DFT results

[r2SCAN+U] Bi2NiHfO6 (P2_1/c, no. 14): bulk over shear modulus = 2.40, longitudinal sound speed = 5.05 km/s, transverse sound speed = 2.61 km/s, mean sound speed = 2.93 km/s, Debye temperature = 372 K, minimum lattice thermal conductivity = 1.0 W/(m K)
[DFT-r2SCAN] Ca2Ru3RhSi4 (P-4m2) (remark: metallic, and in good metals electrons carry most of the heat): bulk over shear modulus = 1.66, longitudinal sound speed = 6.23 km/s, transverse sound speed = 3.60 km/s, mean sound speed = 4.00 km/s, Debye temperature = 465 K, minimum lattice thermal conductivity = 1.1 W/(m K)
[DFT-r2SCAN] ZnMnAl4Se8 (C2, no. 5): bulk over shear modulus = 1.73, longitudinal sound speed = 4.24 km/s, transverse sound speed = 2.42 km/s, mean sound speed = 2.69 km/s, Debye temperature = 275 K, minimum lattice thermal conductivity = 0.60 W/(m K)
[r2SCAN+U] Zn3Ni2Mn4O12 (C2/c, no. 15): bulk over shear modulus = 2.61, longitudinal sound speed = 7.06 km/s, transverse sound speed = 3.56 km/s, mean sound speed = 3.99 km/s, Debye temperature = 545 K, minimum lattice thermal conductivity = 1.7 W/(m K)